| formula | space group | case | measured | method | calculated band-gap energy [eV] |
|---|---|---|---|---|---|
| WRuCoPt | Pmmm | - | - | HSE | 0.00 |
| silver gold selenide (AgAuSe2) | C2/m, no. 12 | - | - | HSE | 0.00 |
| Al2B3N5 | I-4m2, no. 119 | biaxially strained by +2% in the (100) plane | - | HSE | 3.64 |
| intermetallic TiNi2In | Fm-3m, no. 225 | - | - | HSE | 0.00 |
| Ag2ZnSiO4 | Pc, no. 7 | biaxially strained by +1.5% in the (001) plane | - | r²SCAN | 1.06 |
| Cs3TaO2S2 | Imm2 | on the lattice of Cs3VO2S2 | - | PBE0-1/3 | 5.53 |
| Ca3SSe2 | Immm | - | - | DD-RSH-CAM | 3.80 |
| LiNbO3-type ZnSnO3 | R3c | +3% uniaxial strain along [1-100] | unstrained ZnSnO3 (R3c): band gap 3.4 eV | DD-r2SCANH | 3.95 |
| tungsten molybdenum telluride (WMoTe4) | P-6m2, no. 187 | - | - | rVV10 | 0.77 |
| NaLuAs2O7 | C2, no. 5 | cell parameters taken from NaScAs2O7 | - | DD-RSH-CAM | 8.33 |
| Fe2Sb2O7 | C2/m, no. 12 | cell parameters taken from Fe2As2O7 | - | GGA-PBEsol | 0.00 |
| magnesium zinc oxide (Mg5ZnO6) | P-3m1, no. 164 | - | - | GGA-PBEsol | 3.44 |
| magnesium cadmium zinc selenide (Mg3CdZn2Se6) | P3m1, no. 156 | - | - | r²SCAN | 1.75 |
| barium platinum oxide (Ba2PtO4) | Pbam, no. 55 | - | - | WC | 0.68 |
| Ba4RhAsCl2 | P2/m, no. 10 | - | - | sX-LDA | 0.77 |
| GeSiC2 | P-4m2, no. 115 | biaxially strained by +2% in the (001) plane | - | RS-DDH | 2.50 |
| Zr5Ta | P-62m | on the lattice of Ti5Ta | - | HSE | 0.00 |
| titanium tin oxide (TiSnO4) | I-4m2, no. 119 | +4.5% biaxial strain in (001), no Poisson relaxation | - | M08-HX | 7.10 |
| intermetallic Ba2Au | R-3m, no. 166 | - | - | LDA (VWN) | 0.00 |
| gold tin antimonide (AuSnSb) | P3m1, no. 156 | - | - | r2SCAN+SOC | 0.00 |
| AgInAt4 | I-4 | +1.6% biaxial strain in the (001) plane, other dimensions held | - | HSE | 2.23 |
| lutetium gallium oxide (LuGaO3) | R32, no. 155 | cell parameters taken from ScGaO3 | - | TASK | 5.46 |
| SiS2 | Pna2_1, no. 33 | - | - | HSE06+D3(BJ) | 4.19 |
| PdPtAu2Cu2In2 | C222 | - | - | HISS | 0.00 |